Computed values

| Crystal | Case | Theory | Remark | Free energy of activation ΔG_act (80 °C, max. rise from reactants or any prior minimum) [kJ/mol] | log10 of the pseudo-first-order Eyring rate constant per bond in s⁻¹ at 80 °C and 1 mol/L etchant |
|---|---|---|---|---|---|
| Si–Si scission by OH⁻(aq) at Si(OH)-Si in a Si(111) cluster model (corner site, H-terminated Si10 cage) | 3 added explicit waters, c(etchant) = 1 mol/L, along the associative path | ωB97M-V/SMD//B3LYP-D4 | this method missed its lab check; the change with temperature is unreliable | 59.4 | 4.1 |